DFT results

With r²SCAN, we obtain for At1 Bi1 Ca1 O2 in I4mm an average volume of calcium atoms by Bader partitioning of 13.1 Å³, an average volume of bismuth atoms by Bader partitioning of 21.8 Å³, an average volume of oxygen atoms by Bader partitioning of 14.6 Å³ and an average volume of astatine atoms by Bader partitioning of 47.4 Å³. With r2SCAN+rVV10, we obtain for Br2 Cl6 Pu1 in C2/c an average volume of plutonium atoms by Bader partitioning of 18.4 Å³, an average volume of bromine atoms by Bader partitioning of 32.5 Å³ and an average volume of chlorine atoms by Bader partitioning of 32.0 Å³. Calculations on Hf3C2As in P63/mmc with r²SCAN yield an average volume of hafnium atoms by Bader partitioning of 12.0 Å³, an average volume of carbon atoms by Bader partitioning of 14.6 Å³ and an average volume of arsenic atoms by Bader partitioning of 22.6 Å³. With r2SCAN+rVV10, we obtain for Cl6 Pt1 Sr1 in C2/c an average volume of strontium atoms by Bader partitioning of 18.5 Å³, an average volume of platinum atoms by Bader partitioning of 14.2 Å³ and an average volume of chlorine atoms by Bader partitioning of 27.7 Å³. With r²SCAN, we obtain for Pu2Ti2O5Se2 in I4/mmm an average volume of plutonium atoms by Bader partitioning of 17.5 Å³, an average volume of titanium atoms by Bader partitioning of 7.7 Å³, an average volume of oxygen atoms by Bader partitioning of 14.5 Å³ and an average volume of selenium atoms by Bader partitioning of 25.5 Å³. Calculations on Nb5 Ru1 Ta4 in P4/mmm with r²SCAN yield an average volume of tantalum atoms by Bader partitioning of 18.4 Å³, an average volume of niobium atoms by Bader partitioning of 16.4 Å³ and an average volume of ruthenium atoms by Bader partitioning of 19.7 Å³. Calculations on Au4 Ba3 Zn2 in C2/m with r²SCAN yield an average volume of barium atoms by Bader partitioning of 27.3 Å³, an average volume of gold atoms by Bader partitioning of 32.0 Å³ and an average volume of zinc atoms by Bader partitioning of 21.2 Å³. Calculations on Fe1 Pt1 Sb4 in P2/m with r²SCAN yield an average volume of iron atoms by Bader partitioning of 13.5 Å³, an average volume of platinum atoms by Bader partitioning of 22.5 Å³ and an average volume of antimony atoms by Bader partitioning of 24.5 Å³.